DFT results

Formula, Space group, System, Method, Remark, Result
Al16InAg15Se24S8, P1, -, HSEsol, -, volume 23.3 Å³ per atom
ScSrC3, C2/m, (001) surface, r²SCAN+rVV10, -, work function 3.20 eV
Pd12Ti, Im-3, (301) surface, r²SCAN, -, surface energy 1.76 J/m²
TiAlTlGeO6, C2, -, HSE, -, theoretical band gap 5.49 eV
Cd2Sb2O7, Fd-3m, -, "the study of doping limits (r²SCAN, against HSE06's band edges)", -, p-type doping limit above the valence-band top 1.00 eV; n-type doping limit below the conduction-band bottom -1.58 eV
Sc3Ag4LaS8, P3m1, -, "the study of doping limits (r²SCAN, against HSE06's band edges)", -, p-type doping limit above the valence-band top 0.93 eV; n-type doping limit below the conduction-band bottom 1.27 eV; lower doping limit 0.93 eV
InBiO4, P2/c, -, HSE, -, theoretical least direct gap 1.11 eV
Os10Ta3Zr2Sc5, C2/m, (001) surface, r²SCAN, -, surface energy 3.01 J/m²
Sc3Si2, P4/mbm, -, r²SCAN, the magnetic order is undecided, largest atomic moment 0.14 μB; magnetisation 0.07 T; size of the spin polarisation at Fermi level 9 %; lead of parallel spins over the best other order 2 meV per magnetic atom
Zn3SrS4, I-42m, -, r²SCAN+rVV10, -, shear modulus 19 GPa; Young's modulus 51.1 GPa
Al5Ir3Os5Fe2Ta2ZrHf2, C2, "(21-1) surface, treated as non-magnetic", r²SCAN, may be polar, surface energy 3.01 J/m²
Ta3B4As, P-6m2, -, r²SCAN, -, volume 11.0 Å³ per atom
KH2S3, P-1, -, r²SCAN, -, net magnetic moment 0.00 μB per atom
OsIr2, P4/mmm, (112) surface, r²SCAN+rVV10, -, surface energy 3.39 J/m²
PbZrRu2, Fm-3m, -, HSE, -, theoretical least direct gap 0.20 eV; theoretical band gap with spin-orbit coupling 0.09 eV
Ti5C4N, Cmcm, (010) surface, the study of adsorption in BEEF-vdW (on RPBE's structures), -, spread of the adsorption energy of H over BEEF-vdW's ensemble 0.10 eV
Ge34Sb5, P-1, (001) surface, RPBE, relaxed again to a volume 9% larger than its try's, adsorption energy of H by RPBE -0.12 eV; adsorption energy of OH by RPBE -0.10 eV; adsorption energy of H less that of OH by RPBE -0.02 eV
In4K, I4/mmm, (114) surface, r²SCAN, perhaps lowered by a distortion, surface energy 0.51 J/m²
Al2SnS4, Pccn, -, r²SCAN+rVV10, -, net magnetic moment 0.00 μB per atom
RhPrTe, F-43m, -, r²SCAN+rVV10, -, volume 24.6 Å³ per atom
Y2Ni2O7, Fd-3m, "(211) surface, no spin", r²SCAN+U, may be polar, surface energy 1.89 J/m²
zinc pyroarsenate, C2/c, -, HSE, -, theoretical least direct gap 4.17 eV; theoretical band gap with spin-orbit coupling 4.17 eV
Mg5Sc, P3m1, -, r²SCAN, -, volume 23.0 Å³ per atom
Sn2CaSr2O7, Cmc2_1, -, G0W0 from r²SCAN (with r²SCAN's spin-orbit coupling added), -, theoretical least direct gap by G0W0 with spin-orbit coupling 5.25 eV; theoretical excess of the least direct gap over the band gap by G0W0 with spin-orbit coupling 0.25 eV